- a-SiO2, surface OH number density = 4.1 per nm², etch step (*O)3SiF + H2O(g) → (*O)2SiF(OH) + *OH (H2O breaking the Si-O back bond), starting geometry around one Si atom: Si-F bond of 1.58 Å, Si-O bonds of 1.60, 1.61 and 1.64 Å, in a cell of 1.45 nm²: rev-vdW-DF2//r²SCAN+rVV10 (remark: r2SCAN+rVV10 missed its lab check on barriers; a higher saddle may lie on the way; one patch of a glass that a learned potential made; one site of one small amorphous model; the reference surface relaxed to a lower form; the surface is metastable, as it has a lower form) reaction barrier with respect to the adsorbed reactant 1.20 eV, transition state energy with respect to the separated reactants 0.56 eV, transition-state energy relative to the final state, E_TS − E_FS 1.95 eV
- otherwise clean Si(001)-2×1, reaction Br* + H* → HBr(g) (recombinative desorption) at neighbouring atoms of two dimers in one row (Si-Br and Si-H), 2.36 nm² cell: HSE06-D3(BJ)//r²SCAN+rVV10 (remark: r2SCAN+rVV10 missed its lab check on barriers; no saddle was found; the reference surface relaxed to a lower form) activation barrier 2.78 eV
- a-Si3N4 slab terminated by NH2 (4.3 nm⁻²) and NH (4.3 nm⁻²), reaction NH2* + benzotriazole → C6H4N3* + NH3, slab cell with a surface area of 1.16 nm²: ωB97M-V//r²SCAN+rVV10 (remark: r2SCAN+rVV10 missed its lab check on barriers; its edge-sharing tetrahedra may be unusually reactive; one patch of a glass that a learned potential made; the saddle may be that of another motion; the slab has a lower form) energy barrier with respect to the adsorbed state 1.22 eV, E_TS relative to the separated reactants 0.08 eV
- (100) germanium with a 2×1 dimer reconstruction and every dimer atom singly H-terminated, etch step (*Ge)2(*GeH)GeH + H2O(g) + H2O(g) → (*Ge)2(*GeH)Ge(OH) + H2(g) + H2O(g) (H2O replacing H, with a second H2O as the proton's relay), 1.28 nm² slab model: RPBE//r²SCAN+rVV10 (remark: r2SCAN+rVV10 missed its lab check on barriers) reaction barrier measured from the adsorbed initial state 1.60 eV, TS energy relative to isolated reactants 1.69 eV, ΔE‡_rev (adsorbed products → TS) 1.60 eV, overall barrier height (greatest energy of any state above any preceding one, desorption steps included) 1.69 eV
- amorphous Al2O3 with 7.2 OH per nm², reaction C6H5S* + H* → PhSH at a full inhibitor layer of benzenethiol (bound by PhSH + OH* → C6H5S* + H2O; 2.7 per nm²), 1.11 nm² cell: HSE06-D3(BJ)//r²SCAN+rVV10 (remark: r2SCAN+rVV10 missed its lab check on layers' densities and losses; one patch of a glass that a learned potential made; the reference surface relaxed to a lower form; the slab has a lower form) activation energy 0.39 eV, reaction energy ΔE, products in the adsorbed state -0.03 eV
- Ru (0001), bare, reaction PhSH → SPh* + H* (by S-H scission; PhSH = benzenethiol), slab cell with a surface area of 1.01 nm²: optB88-vdW//r²SCAN+rVV10 (remark: r2SCAN+rVV10 missed its lab check on barriers; the saddle may be that of another motion) energy barrier with respect to the adsorbed state 0.06 eV, E_TS relative to the separated reactants -2.71 eV
- non-crystalline InGaZnO4 with 6.9 surface OH per nm², reaction O-H* + MoO2Cl2 → O-MoO2Cl* + HCl (first ligand exchange), lateral cell area of 1.16 nm²: r²SCAN+rVV10 (remark: this method missed its lab check on barriers; one patch of a glass that a learned potential made) activation energy with respect to the adsorbed reactant 0.75 eV, E_TS relative to separated reactants -1.10 eV, ΔE‡_rev (adsorbed products) 0.24 eV, overall kinetic barrier for reaction and desorption (largest cumulative climb between any state and a later one) 0.85 eV
- bare TiN(100) slab, reaction [C2H6N]* + RuCp2 → C5H5* + [C2H6N]Ru(C5H5) (RuCp2 = bis(cyclopentadienyl)ruthenium) at a full inhibitor layer of bis(dimethylamino)dimethylsilane (bound by SiMe2(NMe2)2 → SiC4H12N* + C2H6N*; 1.1 per nm²), slab cell with a surface area of 1.78 nm²: r²SCAN+rVV10 (remark: not checked against measurements; a structure isn't fully relaxed; from a constrained structure, not a true saddle; its electronic state is in doubt) energy barrier with respect to the adsorbed state 3.59 eV
- hydroxylated monoclinic ZrO2(-111), with 4.5 bridging OH per nm², reaction O-H* + Hf(NO3)4 → O-Hf(NO3)3* + HNO3, 1.33 nm² cell: HSE06-D3(BJ)//r²SCAN+rVV10 (remark: r2SCAN+rVV10 missed its lab check on barriers; a higher saddle may lie on the way; a lower path may exist; includes a rearrangement of the surface; the adsorbed molecule has a nearly broken bond; the saddle may be that of another motion) energy barrier with respect to the adsorbed state 1.78 eV
- Si0.5Ge0.5(100)-(2×1), with one F on each dimer atom, etch step (*Ge)2GeF2 → the surface without it + GeF2(g) (GeF2 leaving; once the site has reacted with 1 F2), A = 1.22 nm² per surface cell: HSE06-D3(BJ)//r²SCAN+rVV10 (remark: r2SCAN+rVV10 missed its lab check on barriers; one random arrangement of the alloy) activation barrier 1.56 eV, reverse barrier height referenced to an intermediate 0.63 eV, overall barrier height with desorption, max(E_j − E_i) for state j after state i 2.26 eV